DFT results

An O atom (bonded to 2 In, 1 Ga and 1 Zn at 1.97 to 2.17 Å) in a-In–Ga–Zn–O with cation ratio In:Ga:Zn = 1:2:1 (defect-free quenched configuration #8) was studied in DFT (r2SCAN) (remark: such values missed their lab check; a learned potential made the glass), where its quadrupole coupling C_Q of ¹⁷O equals 2.41 MHz and its field-gradient asymmetry η equals 0.69. Within DFT (r2SCAN), an O atom (bonded to 1 In and 2 Ga at 1.83 to 2.24 Å) in a-In–Ga–Zn–O with cation ratio In:Ga:Zn = 3:2:1 (defect-free quenched configuration #8) (remark: such values missed their lab check; a learned potential made the glass) is found to have a quadrupole coupling C_Q of ¹⁷O of 4.76 MHz and a field-gradient asymmetry η of 0.53. Within DFT (r2SCAN), an O atom (bonded to 3 In; to 3 In and 1 Zn without the defect; 2.70 Å from the defect) at interstitial H (charge -1; as H on metal; nearest metals Zn at 1.6 Å, In at 2.4 Å, Ga at 2.9 Å, In at 3.0 Å and In at 3.0 Å) in amorphous In-Ga-Zn oxide (In:Ga:Zn = 4:1:1) (remark: such values missed their lab check; a learned potential made the glass; usually not the lowest form at this charge) is found to have a quadrupole coupling C_Q of ¹⁷O of 3.64 MHz and a field-gradient asymmetry η of 0.60. An O atom (bonded to 3 Ga; 3.21 Å from the defect) at interstitial H (charge -1; as H on metal; nearest metals Zn at 1.6 Å, Ga at 1.7 Å, Ga at 3.2 Å, Ga at 3.5 Å and Zn at 3.6 Å) in a-In–Ga–Zn–O with cation ratio In:Ga:Zn = 2:3:1 was studied in LAK on r2SCAN geometries (remark: such values missed their lab check; a learned potential made the glass; usually not the lowest form at this charge), where its quadrupole coupling C_Q of ¹⁷O equals 5.79 MHz. An O atom (bonded to 2 Ga and 1 Zn; 3.13 Å from the defect) at interstitial H (charge +1; as a hydroxyl; nearest metals Ga at 2.4 Å, Zn at 2.5 Å, Ga at 2.6 Å, Zn at 3.1 Å and Zn at 3.1 Å) in amorphous Ga-Zn oxide (Ga:Zn = 1:1) was studied in DFT (r2SCAN) (remark: such values missed their lab check; a learned potential made the glass; includes a lasting rearrangement of the glass), where its quadrupole coupling C_Q of ¹⁷O equals 5.13 MHz and its field-gradient asymmetry η equals 0.73. Within LAK on r2SCAN geometries, an O atom (bonded to 1 In, 1 Ga and 2 Zn; 3.05 Å from the defect) at an O vacancy (charge +2; the missing O was bonded to 1 In, 1 Ga and 2 Zn; nearest metals Ga at 2.0 Å, Zn at 2.1 Å, Zn at 2.5 Å, In at 2.7 Å and Ga at 3.5 Å) in a-In–Ga–Zn–O with cation ratio In:Ga:Zn = 1:3:2 (remark: such values missed their lab check; a learned potential made the glass; includes a lasting rearrangement of the glass; the sign means little, as η is near 1) is found to have a quadrupole coupling C_Q of ¹⁷O of 2.39 MHz. An O atom (bonded to 1 In and 2 Ga; 2.80 Å from the defect) at an O vacancy (charge 0; the missing O was bonded to 1 Ga and 3 Zn; nearest metals Ga at 1.4 Å, Zn at 1.7 Å, Zn at 1.7 Å, Zn at 2.3 Å and Zn at 3.3 Å) in a-In–Ga–Zn–O with cation ratio In:Ga:Zn = 1:1:2 was studied in DFT (r2SCAN) (remark: such values missed their lab check; a learned potential made the glass), where its quadrupole coupling C_Q of ¹⁷O equals 5.78 MHz and its field-gradient asymmetry η equals 0.40. Within DFT (r2SCAN), an O atom (bonded to 2 Ga and 1 Zn; 2.60 Å from the defect) at interstitial H (charge -1; as a hydroxyl; nearest metals Ga at 2.4 Å, Ga at 2.6 Å, Ga at 2.9 Å, Zn at 3.0 Å and Ga at 3.1 Å) in amorphous Ga-Zn oxide (Ga:Zn = 2:1) (remark: such values missed their lab check; a learned potential made the glass; metals trap two of the electrons) is found to have a quadrupole coupling C_Q of ¹⁷O of 5.14 MHz and a field-gradient asymmetry η of 0.56. Within LAK on r2SCAN geometries, an O atom (bonded to 2 In and 1 Zn; 3.70 Å from the defect) at an O vacancy holding one H (charge +1; as H on metal; the missing O was bonded to 3 In and 1 Zn; nearest metals In at 2.1 Å, In at 2.2 Å, In at 2.6 Å, Zn at 3.3 Å and In at 3.4 Å) in amorphous In-Zn-O with In:Zn = 5:1 (remark: such values missed their lab check; a learned potential made the glass) is found to have a quadrupole coupling C_Q of ¹⁷O of 3.53 MHz. An O atom (bonded to 2 Ga and 1 Zn; 3.57 Å from the defect) at interstitial H (charge -1; as H on metal; nearest metals Zn at 1.6 Å, Zn at 1.8 Å, Zn at 2.6 Å, Ga at 2.9 Å and Ga at 3.4 Å) in a-In–Ga–Zn–O with cation ratio In:Ga:Zn = 1:3:6 was studied in HSE06 on r2SCAN geometries (remark: such values missed their lab check; a learned potential made the glass; usually not the lowest form at this charge; includes a lasting rearrangement of the glass), where its quadrupole coupling C_Q of ¹⁷O equals 5.69 MHz. Within DFT (r2SCAN), an O atom (bonded to 2 In and 1 Ga; 3.35 Å from the defect) at interstitial H (charge -1; as a hydroxyl; nearest metals Ga at 2.3 Å, In at 2.7 Å, In at 2.8 Å, In at 2.9 Å and In at 3.1 Å) in amorphous In-Ga-O with In:Ga = 3:1 (remark: such values missed their lab check; a learned potential made the glass; metals trap two of the electrons, and in HSE06 such forms are almost never as stable as charge +1; includes a lasting rearrangement of the glass) is found to have a quadrupole coupling C_Q of ¹⁷O of 4.48 MHz and a field-gradient asymmetry η of 0.13. Within DFT (r2SCAN), an O atom (of a hydroxyl; neighbours Zn at 1.97 Å (which has 4 O), Zn at 1.98 Å (4 O), Zn at 2.46 Å (5 O); H at 0.971 Å; 0.97 Å from the defect) at interstitial H (charge +1; as a hydroxyl; nearest metals Zn at 2.3 Å, Zn at 2.3 Å, Zn at 2.5 Å, Zn at 2.6 Å and Zn at 2.6 Å) in amorphous Ga-Zn-O with Ga:Zn = 1:5 (remark: such values missed their lab check; a learned potential made the glass) is found to have a quadrupole coupling C_Q of ¹⁷O of -5.90 MHz and a field-gradient asymmetry η of 0.82. Within DFT (r2SCAN), an O atom (bonded to 2 Ga and 1 Zn; 3.34 Å from the defect) at interstitial H (charge -1; as a hydroxyl; nearest metals Ga at 2.5 Å, Zn at 2.6 Å, Ga at 2.7 Å, Zn at 2.7 Å and Zn at 2.7 Å) in amorphous Ga-Zn-O with Ga:Zn = 1:2 (remark: such values missed their lab check; a learned potential made the glass; metals trap two of the electrons, and in HSE06 such forms are almost never as stable as charge +1; the sign means little, as η is near 1) is found to have a quadrupole coupling C_Q of ¹⁷O of 4.89 MHz and a field-gradient asymmetry η of 0.93. Within LAK on r2SCAN geometries, an O atom (bonded to 4 In; 2.84 Å from the defect) at interstitial H (charge -1; as a hydroxyl; nearest metals In at 2.6 Å, In at 2.6 Å, In at 2.8 Å, In at 2.9 Å and Zn at 2.9 Å) in amorphous In-Ga-Zn oxide (In:Ga:Zn = 10:1:1) (remark: such values missed their lab check; a learned potential made the glass; metals trap two of the electrons, and in HSE06 such forms are almost never as stable as charge +1; includes a lasting rearrangement of the glass) is found to have a quadrupole coupling C_Q of ¹⁷O of 2.07 MHz. Within LAK on r2SCAN geometries, an O atom (bonded to 1 In and 2 Ga; 3.51 Å from the defect) at an O vacancy (charge +2; the missing O was bonded to 2 In and 2 Ga; nearest metals Ga at 2.0 Å, Ga at 2.1 Å, In at 2.4 Å, In at 2.5 Å and Ga at 3.2 Å) in amorphous In-Ga-O with In:Ga = 1:1 (remark: such values missed their lab check; a learned potential made the glass) is found to have a quadrupole coupling C_Q of ¹⁷O of 3.81 MHz. An O atom (bonded to 3 Ga; 2.61 Å from the defect) at an O vacancy holding one H (charge +1; as H on metal; the missing O was bonded to 3 Ga; nearest metals Ga at 1.8 Å, Ga at 1.9 Å, Ga at 2.2 Å, Ga at 3.6 Å and Ga at 3.8 Å) in amorphous In-Ga oxide (In:Ga = 1:5) was studied in HSE06 on r2SCAN geometries (remark: such values missed their lab check; a learned potential made the glass), where its quadrupole coupling C_Q of ¹⁷O equals 5.51 MHz. Within HSE06 on r2SCAN geometries, an O atom (neighbours Zn at 2.06 Å (which has 4 O), In at 2.14 Å (6 O), In at 2.20 Å (5 O), In at 2.22 Å (5 O); 2.68 Å from the defect) at an O vacancy (charge +2; the missing O was bonded to 2 In and 2 Zn; nearest metals Zn at 2.2 Å, In at 2.5 Å, Zn at 2.6 Å, In at 2.7 Å and Zn at 3.6 Å) in a-In–Ga–Zn–O with cation ratio In:Ga:Zn = 3:1:1 (remark: such values missed their lab check; a learned potential made the glass; the sign means little, as η is near 1) is found to have a quadrupole coupling C_Q of ¹⁷O of 1.43 MHz and a field-gradient asymmetry η of 0.96. Within HSE06 on r2SCAN geometries, an O atom (bonded to 2 In and 2 Zn; 2.95 Å from the defect) at interstitial H (charge -1; as H on metal; nearest metals Zn at 1.7 Å, Zn at 1.8 Å, Zn at 2.9 Å, Zn at 2.9 Å and In at 3.1 Å) in a-In–Ga–Zn–O with cation ratio In:Ga:Zn = 5:1:6 (remark: such values missed their lab check; a learned potential made the glass; usually not the lowest form at this charge; the sign means little, as η is near 1) is found to have a quadrupole coupling C_Q of ¹⁷O of -2.68 MHz. An O atom (bonded to 2 In and 2 Zn; 3.41 Å from the defect) at an O vacancy holding one H (charge -1; as H on metal; the missing O was bonded to 1 In and 3 Zn; nearest metals Zn at 1.3 Å, In at 2.0 Å, Zn at 2.1 Å, Zn at 2.3 Å and Zn at 3.1 Å) in amorphous In-Zn-O with In:Zn = 1:3 was studied in LAK on r2SCAN geometries (remark: such values missed their lab check; a learned potential made the glass; it may ionize in a larger cell; metals trap two of the electrons, and in HSE06 such forms are almost never as stable as charge +1), where its quadrupole coupling C_Q of ¹⁷O equals -1.69 MHz. An O atom (bonded to 2 Ga and 1 Zn; 3.42 Å from the defect) at an O vacancy (charge +2; the missing O was bonded to 1 In, 2 Ga and 1 Zn; nearest metals Ga at 1.9 Å, Zn at 2.2 Å, In at 2.3 Å, Ga at 2.4 Å and Ga at 3.5 Å) in amorphous In-Ga-Zn oxide (In:Ga:Zn = 1:4:1) was studied in LAK on r2SCAN geometries (remark: such values missed their lab check; a learned potential made the glass; includes a lasting rearrangement of the glass), where its quadrupole coupling C_Q of ¹⁷O equals 3.58 MHz. Within HSE06 on r2SCAN geometries, an O atom (of a hydroxyl; neighbours Zn at 2.01 Å (which has 4 O), Zn at 2.11 Å (4 O), In at 2.21 Å (6 O); H at 0.975 Å; 0.98 Å from the defect) at interstitial H (charge -1; as a hydroxyl; nearest metals In at 2.4 Å, Zn at 2.5 Å, Zn at 2.5 Å, In at 2.6 Å and Zn at 3.4 Å) in amorphous In-Zn oxide (In:Zn = 1:2) (remark: such values missed their lab check; a learned potential made the glass; it may ionize in a larger cell; metals trap two of the electrons, and in HSE06 such forms are almost never as stable as charge +1) is found to have a quadrupole coupling C_Q of ¹⁷O of -5.75 MHz and a field-gradient asymmetry η of 0.24. An O atom (bonded to 3 In and 1 Zn; to 2 In and 1 Zn without the defect; 3.35 Å from the defect) at interstitial H (charge -1; as a hydroxyl; nearest metals Zn at 2.3 Å, In at 2.5 Å, In at 2.7 Å, In at 2.8 Å and In at 2.9 Å) in amorphous In-Zn-O with In:Zn = 2:1 was studied in LAK on r2SCAN geometries (remark: such values missed their lab check; a learned potential made the glass; it may ionize in a larger cell; metals trap two of the electrons, and in HSE06 such forms are almost never as stable as charge +1), where its quadrupole coupling C_Q of ¹⁷O equals -0.90 MHz. Within HSE06 on r2SCAN geometries, an O atom (bonded to 2 In and 2 Zn; 2.66 Å from the defect) at interstitial H (charge +1; as a hydroxyl; nearest metals Zn at 2.5 Å, Zn at 2.5 Å, In at 2.7 Å, In at 3.0 Å and In at 3.0 Å) in amorphous In-Zn-O with In:Zn = 1:1 (remark: such values missed their lab check; a learned potential made the glass) is found to have a quadrupole coupling C_Q of ¹⁷O of -2.55 MHz. Within LAK on r2SCAN geometries, an O atom (bonded to 4 In; 3.20 Å from the defect) at an O vacancy holding one H (charge +1; as H on metal; the missing O was bonded to 4 In; nearest metals In at 2.0 Å, In at 2.1 Å, In at 2.2 Å, In at 2.9 Å and In at 3.5 Å) in amorphous In2O3 (a-In2O3) (remark: such values missed their lab check; a learned potential made the glass) is found to have a quadrupole coupling C_Q of ¹⁷O of 2.59 MHz.